Simulation summary

VN (vanadium mononitride) in P-6m2, Sn_{i} diffusion
functional: DFT-r2SCAN
remark: not checked against measurements
migration barrier (within the (001) plane): 2.09 eV
solution energy at the highest saddle (against bulk Sn): 17.91 eV

MoC (molybdenum monocarbide) in P-6m2, silicon diffusion by exchange with a vacancy, on C's site, paired with a vacancy of C
functional: PBEsol on r2SCAN geometries
remark: not checked against measurements; activation energies built on it missed their lab check
migration barrier (within the (001) plane): 2.39 eV
upper bound on the migration barrier (in all three dimensions): 5.32 eV
top of the highest hop in which the guest moves (above the lowest guest-vacancy pair): 1.74 eV

NbB2 (niobium diboride) in P6/mmm, interstitial vanadium diffusion
functional: optB86b-vdW on r2SCAN geometries
remark: not checked against measurements
migration barrier (within the (001) plane): 1.23 eV
migration barrier (in all three dimensions): 1.97 eV
solution energy at the highest saddle (against bulk V): 9.06 eV
energy of the true interstitial above the lowest form, where it takes a host atom's site: 0.90 eV
migration barrier as a true interstitial, never resting on a host atom's site: 0.33 eV

NbN (niobium mononitride) in P-6m2, sodium diffusion by exchange with a vacancy, on Nb's site, paired with a vacancy of Nb
functional: DFT-r2SCAN
remark: not checked against measurements; a structure wasn't relaxed in its final electronic state; activation energies built on it missed their lab check
migration barrier (within the (001) plane): 2.66 eV
upper bound on the migration barrier (in all three dimensions): 3.85 eV
top of the highest hop in which the guest moves (above the lowest guest-vacancy pair): 0.64 eV